{"formula": "acetylacetone (enol) adsorbed on bare α-quartz SiO2(0001), closed by siloxane bridges", "case": "undissociated, 0.70 molecules/nm²", "xc": "r²SCAN+rVV10", "shortest nonbonded distance from adsorbate O to surface Si [Å]": 3.21}
{"formula": "InGaZnO4 in a low-density amorphous state at 5.24 g/cm³", "case": "O atom (bonded to 2 In, 1 Ga and 1 Zn; to 1 In, 1 Ga and 1 Zn without the defect; 3.41 Å from the defect) at an O vacancy (charge 0; the missing O was bonded to 2 Ga and 1 Zn; nearest metals Zn at 1.4 Å, Ga at 1.7 Å, Ga at 2.8 Å, Ga at 3.6 Å and In at 3.7 Å)", "xc": "LAK on r²SCAN geometries", "remark": "such values missed their lab check; a learned potential made the glass", "quadrupole coupling C_Q of ¹⁷O [MHz]": 1.71}